We ran rev-vdW-DF2 on the band of the umbrella of CH3 bonded to C (one mode per cell) at the reacting site after the step O-H* + Si(nPr)(OMe)3 → O-Si(nPr)(OMe)2* + MeOH on SiO2(101) (α-cristobalite, 4.9 single silanols/nm²) (1.6 nm² surface cell) (remark: not checked against measurements; the product may have lower forms) and found that its infrared intensity per cell for polarization perpendicular to the surface is 0.9 km/mol.

We ran harmonic transition-state theory on r2SCAN+rVV10//rev-vdW-DF2 on the reaction SiF3* → SiF2* + F* on Rh(100) (remark: the same calculation in rev-vdW-DF2 missed its lab check on barriers) and found that its log10 of the forward rate coefficient in s⁻¹ at 200 °C is 0.7, its log10 of the forward rate coefficient in s⁻¹ at 300 °C is 2.7, its log10 of the forward rate coefficient in s⁻¹ at 400 °C is 4.2 and its common logarithm of the rate constant of the back reaction in s⁻¹ per site, at 300 °C and unit coverages is 8.3.

When one He atom in a-SnO2 is calculated with r2SCAN on r2SCAN+rVV10 geometries (remark: not checked against measurements; a learned potential made the glass), the E_sol (most stable site, vs. free gas, < 0 if bound, median of 5 cells) is 0.34 eV.

When gaseous Mg(OMe) (name: methoxomagnesium) is calculated with G0W0@ωB97X-D3(BJ)//ωB97X-D3(BJ) (remark: not checked against measurements), the binding energy of occupied level 1, counted from the highest, with levels of like energy grouped is 7.6 eV, the binding energy of occupied level 2, counted from the highest, with levels of like energy grouped is 9.5 eV, the binding energy of occupied level 3, counted from the highest, with levels of like energy grouped is 14.6 eV, the binding energy of occupied level 4, counted from the highest, with levels of like energy grouped is 14.6 eV, the binding energy of occupied level 5, counted from the highest, with levels of like energy grouped is 21.2 eV and the binding energy of occupied level 6, counted from the highest, with levels of like energy grouped is 29.1 eV.

When CH2OH adsorbed on C6H6-precovered Mo(321) with 1.2 C6H6 per nm² (supercell area of 1.67 nm²) is calculated with rev-vdW-DF2 (remark: this method missed its lab check on clean surfaces), the ΔE_form with CH4, H2O and H2 gases as the energy reference is 0.37 eV.

We ran DFT (r2SCAN) on Pca2₁ HfO2 with Sr on 3.12% and Ta on 6.25% of the cation sites (0 GPa, Hf29Ta2SrO64 quasirandom supercell, single configuration, single domain, 1-axis on the long axis, 3-axis on the polarization vector as defined from cubic fluorite) (remark: not checked against measurements) and found that its piezoelectric strain constant d33 is -1.6 pm/V, its piezoelectric strain constant d31 is -4.5 pm/V, its piezoelectric strain constant d32 is -1.6 pm/V, its piezoelectric strain constant d15 is -3.1 pm/V, its piezoelectric strain constant d24 is 7.4 pm/V and its film piezoelectric modulus d33,f under substrate clamping, along c is -3.30 pm/V.

We ran DFT (r2SCAN) on an O atom (bonded to 2 In and 2 Zn; 3.87 Å from the defect) at interstitial H (charge +1; as a hydroxyl; nearest metals In at 2.6 Å, In at 2.7 Å, In at 2.8 Å, In at 2.9 Å and Ga at 3.1 Å) in amorphous 4:2:3 indium-gallium-zinc oxide (remark: not checked against measurements; a learned potential made the glass; without the cell's charged background, about 0.2 eV higher per unit of positive charge; with the core hole its sign may differ) and found that its O 1s binding energy shift without final-state effects, relative to the O average in the defect-free film is 0.33 eV and its initial-state O 1s core-level shift (CLS) from the same atom's binding energy in the pristine structure is 0.00 eV.

When the first transition state in the aqueous cleavage of the Si-N bond of Si(CH2SiH3)(OH)2-NHSiH3 (a cluster model of SiCN) by HO2⁻ (keeping its O-O bond) (3 further explicit waters, etchant at 1 mol/L, associative path; at this point: Si-O forms) is calculated with ωB97M-V/SMD//B3LYP-D4, the Wiberg bond index of the Si–N bond to the leaving group is 0.76, the central Si atomic charge (IAO) is 1.76 e, the q_IAO(leaving N) is -1.18 e and the Wiberg bond index of the forming Si–O bond is 0.15.

We ran PBEsol on HSE06 geometries on a Li dopant on a Ga site complexed with Li in an interstitial position in α-gallium nitride (charge +1, spin 1, about Cs symmetry, nucleus: Ga with 4 N at 1.93 to 1.94 Å, 1.94 Å from the atom with the most spin) (remark: the isotropic part lacks core polarization) and found that its isotropic hyperfine parameter a(⁶⁹Ga) is -33.2 MHz and its Ga-69 dipolar hyperfine constant A_dip (A∥ = A_iso + 2A_dip) is 0.83 MHz.

We ran DFT (PBEsol) on a single W adatom on the Cu(111) surface whose outermost layer is one-quarter Ag (remark: the same calculation in r2SCAN+rVV10 missed its lab check on metal adatoms; the added element's arrangement is assumed) and found that its adsorption energy referenced to the isolated gas-phase atom (negative if bound) is -3.824 eV.

When Pca2₁ Hf0.5Zr0.5O2 with 12.5% Ti on the cation sites ((111) thin film under +2% biaxial strain, one quasirandom Hf14Zr14Ti4O64 supercell) is calculated with DFT (LDA) (remark: not checked against measurements), the a lattice parameter is 5.237 Å, the b-axis lattice constant is 4.984 Å and the cell length c is 5.017 Å.

When Mg_6 on clean Ge(100)-p(2×2) with buckled dimers (best structure from the search, no reaction with the substrate) is calculated with DFT (PBEsol) (remark: the same calculation in r2SCAN+rVV10 missed its lab check; an atom lies within the surface; may include a change of the surface itself; a larger cell may hold a lower, longer shape; rests on an intact structure that is metastable against reacting with the surface; the flat form isn't level), the energy required to detach a single atom from the cluster onto the bare surface as an isolated adatom is -0.09 eV.

When a C dopant on a Si site complexed with a C dopant on a Si site in beta-silicon nitride (total spin moment of 1 μB in the -1 charge state and 0 μB in the -2 charge state, with a metastable structure in the -2 charge state) is calculated with HISS (remark: one charge is never the lowest (negative U)), the ΔQ (-1/-2) is 1.45 amu^½ Å and the maximum atomic displacement between charge states -1 and -2 is 0.25 Å.

When an O atom (bonded to 1 In and 2 Ga at 1.86 to 2.19 Å) in amorphous 1:4:1 indium-gallium-zinc oxide (no defects, quench #3) is calculated with DFT (r2SCAN) (remark: such values missed their lab check; a learned potential made the glass), the ¹⁷O NMR quadrupolar coupling parameter C_Q is 3.78 MHz and the electric-field-gradient (EFG) asymmetry η is 0.81.

We ran r2SCAN-D4//ωB97X-D3(BJ) on the gas-phase dissociative ionization e⁻ + Al(OH)(Me-amd)2 → Al(OH)(Me-amd) + Me-amd⁺ (rearranged) + 2 e⁻ (Me-amd: N,N'-dimethylacetamidinato) (remark: not checked against measurements) and found that its thermochemical onset at 0 K is 12.72 eV.

When one H2 molecule in amorphous As2Se3 is calculated with r2SCAN+rVV10 (remark: not checked against measurements; a learned potential made the glass; in some cells a lower path may be missing, or the top is approximate, as no saddle converged), the gas permeation barrier, taken as the maximum insertion energy along the easiest path through the glass with respect to the free gas (median of 5 supercells) is 0.52 eV, the median ZPE-corrected permeation barrier over 5 cells, from the free gas to the highest point of the easiest path through the amorphous network is 0.61 eV, the 5-cell median of the bottleneck energy on the easiest diffusion path through the glass, relative to the most stable site is 0.59 eV and the ZPE-corrected diffusion barrier (highest point on the lowest-barrier path through the glass, relative to the most stable site, median of 5 cells) is 0.62 eV.